Relaxed structures from a DFT study of these cases:
- an O vacancy with added F near the interface of orthorhombic Hf0.5Zr0.5O2(100) on amorphous SiO2
- an O vacancy near the interface of orthorhombic Hf0.5Zr0.5O2(100) on amorphous SiO2

They can include metastable forms and reference structures, such as a clean host or a free molecule. Learned potentials proposed many of the starting structures, and made any amorphous part.

A periodic cell (FHf25O173Si37Zr25, charge +1), relaxed in r2SCAN:
261
Lattice="11.3069 0 0 0.0483 11.343 0 0 0 25.8547" pbc="T T T"
O 9.69 7.995 0.007
O 11.191 10.273 0.025
O 2.871 6.027 0.086
O 6.718 1.092 0.187
O 4.958 7.668 0.229
O 9.302 1.909 0.308
O 0.374 6.807 0.263
O 7.279 8.856 0.27
O 2.442 10.939 0.337
O 4.85 4.117 0.404
Zr 2.412 1.852 0.936
Hf 1.109 5.007 0.947
Zr 9.118 4.143 0.954
Hf 3.564 9.328 1.049
Zr 11.294 8.608 1.19
Zr 4.63 5.857 1.272
Zr 6.831 10.706 1.28
Hf 10.463 0.616 1.438
Hf 5.895 2.794 1.375
Hf 8.227 7.399 1.4
O 8.796 10.754 1.746
O 4.238 1.596 1.77
O 10.926 3.714 1.825
O 6.588 6.189 1.847
O 1.876 8.452 1.847
O 7.683 3.328 2.438
O 2.025 3.406 2.442
O 5.31 10.089 2.395
O 0.935 1.093 2.452
O 3.163 5.585 2.611
O 8.892 5.617 2.585
O 9.905 7.935 2.558
O 4.164 7.913 2.654
O 11.036 10.24 2.686
O 6.47 1.031 2.758
O 0.685 6.157 2.911
O 5.273 4.043 3.009
O 7.48 8.678 2.971
O 3.002 10.726 3.017
O 9.788 1.631 3.111
Zr 4.586 0.514 3.624
Zr 0.256 2.859 3.616
Zr 2.422 7.341 3.609
Zr 7.054 5.121 3.652
Zr 9.266 9.703 3.725
Hf 7.945 1.821 4.024
Hf 3.416 4.088 4.007
Hf 10.301 6.311 4.017
Hf 5.646 8.594 3.962
Hf 1.253 10.891 3.983
O 3.489 1.997 4.461
O 10.334 4.25 4.518
O 5.814 6.535 4.467
O 1.239 8.799 4.489
O 8.089 11.107 4.529
O 0.506 1.288 5.041
O 5.062 10.342 5.031
O 7.29 3.562 5.066
O 2.751 5.819 5.103
O 9.569 8.097 5.062
O 1.674 3.561 5.242
O 8.466 5.835 5.224
O 6.176 1.301 5.346
O 3.938 8.089 5.266
O 10.714 10.388 5.279
O 4.675 4.255 5.718
O 0.186 6.525 5.719
O 6.958 8.813 5.682
O 2.475 11.086 5.721
O 9.166 2.019 5.766
Zr 2.303 1.807 6.295
Zr 9.105 4.087 6.304
Zr 4.57 6.346 6.282
Zr 0.074 8.634 6.277
Zr 6.85 10.894 6.296
Hf 10.366 0.636 6.62
Hf 8.119 7.429 6.596
Hf 3.648 9.68 6.62
Hf 5.85 2.884 6.667
Hf 1.358 5.137 6.662
O 6.426 6.232 7.113
O 1.926 8.554 7.132
O 4.128 1.744 7.205
O 10.947 3.974 7.179
O 8.681 10.837 7.181
O 0.824 1.134 7.63
O 7.619 3.435 7.727
O 3.138 5.659 7.694
O 9.889 7.96 7.656
O 5.399 10.237 7.67
O 11.041 10.22 7.842
O 8.779 5.692 7.856
O 4.276 7.984 7.881
O 6.522 1.159 7.989
O 1.985 3.396 7.968
O 7.511 8.563 8.343
O 9.764 1.753 8.44
O 5.229 3.956 8.435
O 0.746 6.271 8.352
O 3.054 10.816 8.394
Zr 6.937 5.225 8.92
Zr 2.501 7.432 8.887
Zr 9.217 9.744 8.898
Zr 4.739 0.638 8.977
Zr 0.17 2.888 8.974
Hf 10.204 6.436 9.193
Hf 1.209 10.843 9.167
Hf 5.703 8.703 9.303
Hf 7.925 1.926 9.352
Hf 3.421 4.038 9.365
O 5.684 6.61 9.696
O 1.216 8.78 9.666
O 10.312 4.368 9.843
O 3.515 1.959 10.036
O 8.264 11.272 9.977
O 0.608 1.222 10.177
O 2.725 5.824 10.271
O 9.607 8.167 10.267
O 5.153 10.458 10.273
O 7.295 3.702 10.415
O 8.408 5.989 10.422
O 10.705 10.394 10.383
O 6.179 1.454 10.639
O 3.883 8.209 10.583
O 1.599 3.544 10.681
O 11.325 6.566 11.028
O 7.021 8.936 10.972
O 4.662 4.299 11.067
O 9.157 2.204 11.161
O 2.24 10.833 11.155
Zr 9.027 4.281 11.502
Zr 4.464 6.402 11.468
Zr 0.149 8.684 11.457
Zr 2.169 1.549 11.563
Hf 10.001 0.424 11.701
Zr 6.755 10.953 11.686
Hf 1.226 5.272 11.858
Hf 8.259 7.566 11.874
Hf 5.893 3.023 12.102
O 6.402 6.39 12.171
Hf 3.367 9.508 12.319
O 1.826 8.247 12.359
O 10.853 4.003 12.54
O 8.485 11.082 12.611
O 0.21 1.483 12.746
O 3.005 5.784 12.85
O 9.946 8.158 12.945
O 3.463 0.933 13.004
O 8.778 5.799 13.025
O 11.014 10.323 12.966
O 5.19 10.354 13.099
O 6.085 1.246 13.151
O 7.432 3.794 13.219
O 4.62 7.732 13.214
O 1.874 3.238 13.347
Si 0.256 2.907 13.461
O 4.518 3.377 13.581
Si 6.116 7.241 13.592
O 7.311 8.281 13.577
Si 4.806 0.461 13.799
O 0.799 5.822 13.811
Si 10.379 9.287 14.045
Si 7.787 5.127 14.145
O 2.782 9.841 14.245
Si 2.287 6.069 14.34
Si 3.172 3.461 14.423
O 6.482 6.01 14.633
F 11.011 2.856 14.927
O 0.344 8.821 14.957
O 9.23 9.602 15.148
O 2.902 4.843 15.208
O 2.556 7.381 15.218
Si 1.966 8.878 15.211
O 4.784 0.596 15.432
O 2.898 2.305 15.527
O 8.651 4.863 15.487
O 0.425 0.107 15.983
O 9.434 7.257 16.338
Si 4.153 1.767 16.384
O 5.158 3.053 16.52
Si 9.149 8.835 16.581
Si 9.4 5.676 16.674
O 1.886 9.394 16.807
O 9.698 1.363 16.903
Si 11.292 1.251 17.031
O 10.83 4.944 16.953
Si 0.513 10.175 17.049
O 7.603 2.966 17.338
O 0.702 2.62 17.402
O 7.747 9.097 17.382
O 10.433 9.449 17.426
Si 6.126 3.494 17.733
O 3.707 1.367 17.904
Si 8.775 2.123 18.007
Si 11.154 3.845 18.098
O 6.184 5.074 18.093
O 8.719 5.509 18.119
O 0.461 0.116 18.315
O 9.849 3.093 18.754
O 8.122 0.971 18.905
Si 7.058 8.848 18.862
O 5.629 2.699 19.048
Si 7.39 5.743 18.981
O 7.317 7.315 19.228
O 5.462 9.019 19.196
O 0.726 4.432 19.278
Si 4.304 1.833 19.365
O 1.371 6.967 19.643
O 0.868 9.522 19.748
O 7.799 9.86 19.876
Si 0.297 10.993 19.952
Si 8.476 11.29 20.108
O 4.747 0.518 20.166
O 10.056 11.051 20.227
Si 1.223 5.509 20.343
O 3.335 2.666 20.383
O 7.517 5.021 20.41
Si 1.606 8.307 20.515
O 3.164 8.7 20.565
Si 4.774 8.772 20.671
O 2.673 5.119 20.898
O 1 0.518 21.052
O 5.118 4.359 21.192
O 7.945 0.653 21.44
Si 3.601 3.923 21.421
O 5.327 7.425 21.372
O 0.21 5.628 21.6
Si 4.7 0.145 21.749
Si 6.628 4.571 21.683
O 5.166 9.937 21.733
O 0.856 8.127 21.947
O 7.263 3.179 22.181
O 3.232 0.34 22.329
Si 1.683 0.678 22.529
Si 7.217 1.606 22.49
O 5.692 1.087 22.609
O 6.568 5.703 22.846
Si 0.415 6.76 22.757
Si 5.557 6.976 22.919
O 3.39 3.7 23.016
O 1.418 2.167 23.094
O 4.159 6.665 23.649
O 1.169 10.967 23.633
O 1.657 6.414 23.706
O 10.391 6.804 23.659
O 8.081 1.406 23.838
O 6.257 8.175 23.776
Si 2.513 2.877 24.115
Si 2.869 6.999 24.616
O 3.295 1.739 24.932
O 2.729 8.526 25.119
Si 1.124 11.119 25.238
Si 7.918 1.93 25.328
Si 10.2 6.461 25.255
Si 5.909 8.682 25.256
O 1.868 3.609 25.464
O 10.696 4.821 25.519
O 5.237 10.116 25.61
O 7.425 3.434 25.66
O 0.578 1.242 25.769
O 8.646 5.912 25.807

A periodic cell (FHf25O173Si37Zr25, charge +1), relaxed in r2SCAN:
261
Lattice="11.3069 0 0 0.0483 11.343 0 0 0 25.8547" pbc="T T T"
O 11.169 10.278 0.022
O 6.719 1.077 0.144
O 2.859 6.011 0.13
O 4.93 7.666 0.228
O 9.295 1.886 0.279
O 0.339 6.775 0.282
O 7.256 8.846 0.264
O 4.866 4.122 0.398
O 2.429 10.922 0.353
Zr 2.411 1.841 0.944
Zr 9.107 4.116 0.93
Hf 1.083 4.975 0.928
Hf 3.54 9.3 1.034
Zr 11.287 8.601 1.157
Hf 5.903 2.782 1.344
Zr 4.626 5.849 1.276
Zr 6.821 10.706 1.256
Hf 10.457 0.612 1.419
Hf 8.228 7.392 1.379
O 8.786 10.742 1.734
O 4.245 1.599 1.771
O 10.913 3.689 1.818
O 6.583 6.196 1.843
O 1.85 8.445 1.871
O 0.925 1.089 2.442
O 7.678 3.328 2.418
O 5.316 10.088 2.394
O 2.019 3.41 2.463
O 9.908 7.928 2.535
O 8.891 5.611 2.579
O 6.478 1.029 2.738
O 3.199 5.584 2.658
O 4.15 7.921 2.654
O 11.031 10.231 2.67
O 0.695 6.133 2.926
O 5.279 4.026 3.01
O 7.483 8.661 2.969
O 3.003 10.732 3.011
O 9.778 1.629 3.099
Zr 4.586 0.515 3.601
Zr 0.255 2.857 3.608
Zr 7.047 5.126 3.635
Zr 2.414 7.326 3.608
Zr 9.258 9.7 3.698
Hf 5.643 8.596 3.943
Hf 7.943 1.827 4.001
Hf 3.423 4.083 4.026
Hf 10.302 6.308 4.002
Hf 1.247 10.884 3.956
O 3.492 1.991 4.461
O 10.339 4.253 4.516
O 5.811 6.539 4.466
O 1.243 8.794 4.5
O 8.092 11.116 4.516
O 0.502 1.28 4.997
O 9.573 8.095 5.045
O 5.058 10.345 5.019
O 7.292 3.571 5.058
O 2.741 5.817 5.138
O 8.461 5.845 5.216
O 6.171 1.312 5.34
O 1.69 3.547 5.299
O 3.938 8.091 5.269
O 10.706 10.384 5.255
O 9.161 2.044 5.749
O 4.692 4.273 5.725
O 0.176 6.517 5.735
O 6.957 8.828 5.668
O 2.476 11.089 5.705
Zr 2.307 1.779 6.287
Zr 9.109 4.108 6.29
Zr 4.573 6.357 6.28
Zr 0.073 8.631 6.258
Zr 6.844 10.897 6.268
Hf 10.351 0.645 6.559
Hf 5.878 2.901 6.648
Hf 8.121 7.446 6.579
Hf 3.655 9.685 6.606
Hf 1.351 5.134 6.697
O 6.428 6.262 7.117
O 4.125 1.818 7.218
O 10.94 3.975 7.182
O 1.92 8.606 7.158
O 8.66 10.868 7.162
O 0.791 1.147 7.543
O 9.873 7.993 7.646
O 7.628 3.465 7.732
O 3.151 5.666 7.727
O 5.394 10.268 7.655
O 8.784 5.726 7.843
O 11.008 10.236 7.797
O 4.264 8.006 7.886
O 6.531 1.198 7.996
O 1.931 3.451 8.137
O 7.5 8.602 8.335
O 9.749 1.75 8.431
O 5.254 3.995 8.435
O 0.746 6.306 8.363
O 3.068 10.887 8.37
Zr 6.97 5.264 8.922
Zr 2.501 7.433 8.907
Zr 9.193 9.804 8.877
Zr 4.761 0.677 8.955
Zr 0.085 2.889 8.996
Hf 1.199 10.82 9.052
Hf 10.198 6.493 9.182
Hf 5.694 8.725 9.301
Hf 7.919 1.98 9.377
Hf 3.503 4.068 9.354
O 1.176 8.781 9.633
O 5.683 6.617 9.698
O 10.274 4.425 9.814
O 0.81 1.222 10.011
O 3.541 2.03 10.049
O 8.282 11.329 10.011
O 5.155 10.502 10.243
O 2.702 5.798 10.332
O 9.589 8.27 10.251
O 7.318 3.745 10.434
O 8.399 6.065 10.413
O 10.726 10.494 10.351
O 3.891 8.188 10.583
O 6.194 1.497 10.67
O 11.203 6.659 11.031
O 6.995 8.985 10.961
O 9.265 2.283 11.138
O 1.322 3.512 11.105
O 4.68 4.312 11.097
O 2.256 10.671 11.187
Zr 0.117 8.775 11.424
Zr 2.295 1.302 11.507
Zr 9.038 4.38 11.52
Zr 4.484 6.384 11.49
Hf 9.964 0.457 11.707
Zr 6.728 10.987 11.695
Hf 8.253 7.636 11.863
Hf 1.254 5.709 12.061
Hf 5.905 3.064 12.199
O 6.397 6.449 12.183
O 1.79 8.007 12.234
Hf 3.374 9.361 12.408
O 0.343 1.529 12.506
Si 0.587 3.106 12.597
O 10.808 4.259 12.635
O 8.457 11.138 12.627
O 9.921 8.249 12.896
O 3.13 5.866 13.02
O 8.755 5.901 13.028
O 11.012 10.382 12.971
O 3.485 0.995 13.061
O 5.138 10.388 13.093
O 6.095 1.259 13.187
O 4.64 7.807 13.231
O 7.464 3.867 13.257
O 1.92 3.397 13.451
Si 6.137 7.304 13.607
O 7.304 8.37 13.554
O 4.568 3.433 13.659
Si 4.817 0.484 13.851
O 0.902 6.017 13.988
Si 10.37 9.322 14.053
Si 7.822 5.208 14.187
O 2.649 9.801 14.19
Si 3.191 3.523 14.489
Si 2.412 6.152 14.532
F 11.021 2.529 14.68
O 6.499 6.087 14.65
O 0.315 8.717 14.866
O 9.216 9.65 15.133
O 2.999 4.891 15.346
Si 1.864 8.933 15.298
O 2.622 7.494 15.39
O 4.793 0.608 15.474
O 2.926 2.324 15.543
O 8.698 4.999 15.519
O 0.338 0.288 15.929
Si 11.077 1.782 16.083
Si 4.153 1.788 16.435
O 9.528 1.668 16.493
O 9.468 7.387 16.456
O 5.143 3.08 16.598
Si 9.176 8.98 16.629
Si 9.417 5.801 16.75
O 1.751 9.62 16.776
O 10.846 5.093 17.03
O 0.6 2.731 17.083
Si 0.482 10.556 17.17
O 7.562 3.044 17.439
O 7.746 9.186 17.407
O 10.407 9.716 17.407
Si 6.09 3.53 17.833
O 3.697 1.365 17.936
Si 8.815 2.156 17.859
Si 11.185 3.846 18.025
O 8.671 5.55 18.145
O 6.127 5.112 18.202
O 0.63 0.138 18.49
O 8.338 0.853 18.661
O 9.889 3.077 18.657
Si 7.075 8.917 18.891
Si 7.367 5.799 19.035
O 5.605 2.685 19.121
O 0.804 4.322 19.236
O 5.47 9.054 19.204
O 7.332 7.38 19.261
Si 4.275 1.811 19.406
O 1.337 6.894 19.644
O 0.728 9.414 19.909
O 7.804 9.942 19.905
Si 8.516 0.012 20.024
Si 0.339 10.962 19.993
O 4.702 0.482 20.189
Si 1.221 5.424 20.319
O 10.101 11.095 20.347
O 3.326 2.643 20.441
O 7.512 5.086 20.472
Si 1.588 8.229 20.532
O 3.141 8.67 20.495
Si 4.744 8.766 20.648
O 2.672 5.1 20.922
O 1.09 0.446 21.105
O 7.947 0.907 21.216
O 5.115 4.367 21.219
Si 3.604 3.913 21.448
O 5.284 7.412 21.359
O 0.208 5.509 21.591
Si 6.614 4.614 21.728
O 5.125 9.901 21.748
Si 4.716 0.122 21.771
O 0.974 7.97 22.018
O 7.244 3.247 22.287
O 3.297 0.362 22.447
Si 7.25 1.651 22.43
Si 1.727 0.645 22.562
O 5.763 1.044 22.586
Si 0.433 6.621 22.763
O 6.522 5.738 22.895
Si 5.503 6.999 22.913
O 3.404 3.696 23.05
O 1.436 2.131 23.14
O 4.103 6.692 23.648
O 10.389 6.732 23.642
O 1.197 10.927 23.656
O 8.116 1.374 23.779
O 1.616 6.248 23.79
O 6.208 8.199 23.766
Si 2.531 2.857 24.13
Si 2.818 6.952 24.632
O 3.326 1.744 24.976
O 2.648 8.479 25.147
Si 10.186 6.434 25.237
Si 1.12 11.107 25.242
Si 7.924 1.904 25.267
Si 5.881 8.681 25.251
O 1.87 3.586 25.484
O 10.681 4.788 25.507
O 7.431 3.407 25.624
O 5.206 10.11 25.617
O 0.581 1.234 25.77
O 8.637 5.893 25.804
O 9.679 7.981 25.827

A periodic cell (FHf25O173Si37Zr25, net moment 1 μB), relaxed in r2SCAN:
261
Lattice="11.3069 0 0 0.0483 11.343 0 0 0 25.8547" pbc="T T T"
O 9.684 7.993 0.006
O 11.183 10.272 0.029
O 6.731 1.071 0.141
O 2.875 6.013 0.13
O 4.944 7.657 0.226
O 9.308 1.88 0.268
O 0.354 6.793 0.295
O 7.265 8.85 0.26
O 4.882 4.126 0.382
O 2.439 10.928 0.363
Zr 9.111 4.126 0.94
Zr 2.411 1.845 0.959
Hf 1.098 4.99 0.958
Hf 3.556 9.318 1.069
Zr 11.292 8.609 1.194
Hf 5.906 2.784 1.344
Zr 4.638 5.843 1.29
Zr 6.832 10.706 1.275
Hf 10.459 0.615 1.437
Hf 8.227 7.401 1.401
O 8.795 10.748 1.736
O 4.249 1.601 1.766
O 10.916 3.692 1.818
O 6.591 6.2 1.846
O 1.864 8.447 1.865
O 7.681 3.325 2.413
O 2.02 3.413 2.437
O 5.313 10.089 2.398
O 0.932 1.094 2.459
O 3.178 5.587 2.637
O 8.892 5.613 2.576
O 9.907 7.932 2.559
O 6.478 1.03 2.733
O 4.158 7.917 2.657
O 11.033 10.242 2.684
O 0.688 6.134 2.92
O 5.276 4.044 2.984
O 7.481 8.679 2.964
O 3.004 10.728 3.016
O 9.781 1.628 3.102
Zr 4.593 0.518 3.621
Zr 0.254 2.861 3.621
Zr 7.055 5.123 3.647
Zr 2.42 7.337 3.622
Zr 9.266 9.704 3.728
Hf 7.943 1.82 4.019
Hf 3.421 4.087 4.013
Hf 10.299 6.309 4.019
Hf 5.647 8.597 3.963
Hf 1.252 10.893 3.986
O 3.482 1.996 4.44
O 10.324 4.246 4.508
O 5.816 6.536 4.458
O 1.234 8.801 4.486
O 8.081 11.107 4.516
O 0.5 1.293 5.041
O 5.057 10.347 5.028
O 7.288 3.563 5.051
O 2.748 5.82 5.113
O 9.565 8.101 5.058
O 1.672 3.565 5.229
O 8.464 5.837 5.216
O 6.176 1.304 5.324
O 3.938 8.089 5.259
O 10.711 10.395 5.274
O 4.678 4.259 5.706
O 0.18 6.528 5.715
O 6.956 8.819 5.671
O 2.465 11.088 5.714
O 9.16 2.018 5.756
Zr 2.299 1.814 6.297
Zr 9.102 4.087 6.305
Zr 4.563 6.353 6.287
Zr 0.073 8.644 6.279
Zr 6.844 10.902 6.295
Hf 10.367 0.645 6.628
Hf 8.116 7.436 6.593
Hf 3.643 9.688 6.618
Hf 5.849 2.885 6.662
Hf 1.357 5.14 6.665
O 6.422 6.24 7.103
O 1.929 8.543 7.114
O 4.138 1.736 7.154
O 10.941 3.979 7.166
O 8.678 10.839 7.166
O 0.827 1.148 7.632
O 9.888 7.964 7.644
O 7.614 3.442 7.72
O 3.135 5.674 7.696
O 5.398 10.239 7.658
O 8.77 5.701 7.842
O 11.043 10.231 7.835
O 1.987 3.411 7.937
O 4.278 7.99 7.87
O 6.519 1.172 7.979
O 7.508 8.57 8.33
O 9.751 1.759 8.428
O 5.222 3.969 8.419
O 0.743 6.262 8.353
O 3.046 10.812 8.372
Zr 6.925 5.231 8.911
Zr 2.503 7.442 8.884
Zr 9.215 9.752 8.889
Zr 4.718 0.656 8.973
Zr 0.18 2.896 8.98
Hf 10.198 6.436 9.181
Hf 1.213 10.853 9.191
Hf 5.694 8.722 9.296
Hf 7.92 1.93 9.351
Hf 3.412 4.03 9.378
O 1.177 8.76 9.627
O 5.689 6.622 9.693
O 10.266 4.363 9.819
O 3.494 1.988 9.902
O 8.251 11.281 9.961
O 0.569 1.238 10.179
O 9.598 8.169 10.242
O 2.735 5.855 10.285
O 5.149 10.474 10.267
O 7.284 3.711 10.419
O 8.39 5.997 10.403
O 10.69 10.393 10.368
O 1.545 3.622 10.631
O 3.895 8.221 10.565
O 6.166 1.47 10.652
O 11.293 6.559 11.02
O 7.009 8.952 10.959
O 4.662 4.311 11.075
O 2.217 10.737 11.122
O 9.155 2.216 11.16
Zr 0.154 8.687 11.441
Zr 9.015 4.293 11.481
Zr 4.466 6.425 11.47
Zr 2.184 1.559 11.572
Hf 10.001 0.427 11.683
Zr 6.731 10.967 11.691
Hf 1.261 5.338 11.849
Hf 8.241 7.574 11.841
Hf 5.889 3.042 12.119
O 6.4 6.388 12.177
O 1.835 8.168 12.302
Hf 3.331 9.513 12.317
O 10.851 4.031 12.556
O 8.473 11.1 12.592
O 0.156 1.445 12.825
O 3.034 5.805 12.882
O 9.908 8.172 12.893
O 11.002 10.313 12.944
O 3.44 0.924 13.048
O 8.786 5.812 13.002
O 5.173 10.363 13.113
O 6.069 1.258 13.165
O 7.449 3.806 13.246
O 4.626 7.742 13.223
Si 0.345 2.917 13.321
O 1.921 3.305 13.336
O 4.563 3.424 13.635
Si 6.122 7.252 13.593
O 7.311 8.296 13.556
Si 4.79 0.472 13.815
O 0.812 5.845 13.814
Si 10.34 9.278 14.012
Si 7.814 5.155 14.144
O 2.68 9.852 14.203
Si 3.202 3.529 14.44
Si 2.29 6.127 14.359
O 6.508 6.033 14.643
F 11.188 2.807 14.936
O 0.283 8.733 14.874
O 9.195 9.629 15.108
O 2.907 4.899 15.235
Si 1.863 8.925 15.211
O 2.518 7.441 15.253
O 4.766 0.64 15.453
O 2.871 2.357 15.523
O 8.714 4.955 15.483
O 0.393 0.309 15.955
Si 11.161 1.747 16.328
Si 4.115 1.805 16.398
O 9.476 7.362 16.439
O 9.582 1.723 16.526
O 5.09 3.114 16.569
Si 9.175 8.957 16.592
Si 9.4 5.774 16.711
O 1.769 9.562 16.739
O 10.823 5.041 17.03
Si 0.515 10.483 17.154
O 0.646 2.716 17.304
O 7.527 3.047 17.378
O 7.756 9.172 17.391
O 10.408 9.703 17.375
Si 6.055 3.548 17.789
O 3.665 1.395 17.91
Si 8.769 2.188 17.867
Si 11.136 3.882 18.124
O 8.649 5.541 18.11
O 6.109 5.126 18.173
O 0.649 0.096 18.464
O 8.294 0.869 18.635
O 9.823 3.099 18.704
Si 7.079 8.919 18.872
Si 7.352 5.802 19.008
O 5.59 2.699 19.082
O 7.331 7.381 19.248
O 5.476 9.066 19.193
O 0.726 4.382 19.328
Si 4.256 1.832 19.378
O 1.365 6.928 19.688
O 0.695 9.418 19.929
O 7.816 9.945 19.881
Si 8.496 0.03 20.004
Si 0.336 10.973 19.986
O 4.685 0.504 20.161
O 10.093 11.154 20.294
O 3.316 2.667 20.419
O 7.501 5.083 20.438
Si 1.218 5.475 20.386
O 3.143 8.743 20.5
Si 1.599 8.271 20.567
Si 4.752 8.801 20.645
O 2.67 5.109 20.95
O 1.077 0.456 21.103
O 7.928 0.915 21.201
O 5.116 4.364 21.211
O 5.271 7.442 21.357
Si 3.605 3.915 21.457
O 0.2 5.574 21.641
Si 4.712 0.154 21.749
Si 6.615 4.627 21.713
O 5.16 9.942 21.726
O 0.994 8.023 22.055
O 7.264 3.268 22.267
O 3.287 0.364 22.418
Si 7.247 1.673 22.425
Si 1.721 0.656 22.567
O 5.745 1.097 22.555
Si 0.442 6.681 22.814
O 6.533 5.765 22.861
Si 5.504 7.02 22.911
O 1.435 2.148 23.127
O 3.413 3.685 23.051
O 4.111 6.688 23.641
O 10.395 6.789 23.675
O 1.201 10.941 23.663
O 8.106 1.382 23.768
O 1.633 6.28 23.805
O 6.203 8.22 23.762
Si 2.527 2.862 24.143
Si 2.843 6.97 24.652
O 3.315 1.734 24.967
O 2.682 8.499 25.144
Si 7.932 1.902 25.271
Si 10.194 6.453 25.269
Si 5.885 8.685 25.262
Si 1.129 11.108 25.258
O 1.874 3.595 25.484
O 10.692 4.809 25.517
O 7.443 3.408 25.615
O 5.211 10.113 25.627
O 0.586 1.235 25.778
O 8.642 5.905 25.809
